Q: What does r2SCAN on HSE06 geometries give for Si on Hf's site next to interstitial O in monoclinic HfO2 (P21/c) (charge +1, spin 1/2, about C1 symmetry, nucleus: O with 1 O at 1.32 Å, 1 Si at 1.83 Å and 1 Hf at 2.68 Å, part of the defect and with the most spin)?
A: The integrated spin magnetization in the atom's Voronoi volume is 0.483 electrons.

Q: What does PBEsol on HSE06 geometries give for a nearest-neighbor F<sub>C</sub>–V<sub>Si</sub> pair in 4H-CSi (4H polytype, charge -2, spin 1/2, on the hexagonal site of Si and the quasi-cubic site of C, about C1 symmetry, nucleus: F with 1 Si at 1.63 Å, part of the defect, 2.75 Å from the atom with the most spin)?
A: The integrated spin magnetization in the atom's Voronoi volume is 0.013 electrons.

Task: estimate the r2SCAN on HSE06 geometries result for a nearest-neighbor Ge<sub>Si</sub>–Fe<sub>i</sub> pair in Si-I (charge +1, spin 3/2, about Cs symmetry, nucleus: Si with 4 Si at 2.36 to 2.43 Å and 1 Fe at 2.68 Å, 2.68 Å from the atom with the most spin).
Answer: integrated spin magnetization in the atom's Voronoi volume 0.021 electrons

Q: What does DD-PBE0 on HSE06 geometries give for a Pt<sub>Si</sub> center in alpha-quartz O<sub>2</sub>Si (P3<sub>2</sub>21) (charge +1, spin 1/2, about C2 symmetry, nucleus: Pt with 4 O at 1.83 to 1.89 Å, part of the defect and with the most spin) (remark: the ground state is unsure)?
A: The integrated spin magnetization in the atom's Voronoi volume is 0.404 electrons.

Task: estimate the r2SCAN on HSE06 geometries result for a S<sub>N</sub> center in beta-N<sub>4</sub>Si<sub>3</sub> (P6<sub>3</sub>/m) (charge -2, spin 1/2, on the N site with 3 Si at a mean 1.74 Å, about C1 symmetry, nucleus: Si with 3 N at 1.77 to 1.85 Å and 1 Si at 2.44 Å, 3.03 Å from the atom with the most spin) (remark: this charge is never the stable one).
Answer: integrated spin magnetization in the atom's Voronoi volume 0.079 electrons